formula	symmetry	functional	isotropic aggregate V_S [km s⁻¹]	Θ_D (elastic) [K]
Mg4PbPd6Sn	C2/m, No. 12	r2SCAN meta-GGA	1.992	260.9
O8PbSrZr3	Cm, No. 8	MACE-MPA-0 (machine-learned potential)	2.463	325.7
Cd2NiPd4Pt3Sc4Zn2	Fmm2, No. 42	MACE-MPA-0 (machine-learned potential)	2.148	281.3
MnCr2Co6Ge3	C2/m	PET-OMat-S (machine-learned potential)	3.100	452.6
Ni5Pt4	I4/mmm, No. 139	GGA-PBEsol	2.502	358.8
Sc4Ni8Pt8ZnAu3	Fmm2	PET-OMat-S (machine-learned potential)	2.252	303.3
Co2Fe5NiPt2	P4mm, No. 99	GGA-PBEsol	2.881	419.1
MgZn2NiO4	Cmmm	rigid-ion Morse (force field)	4.203	662.9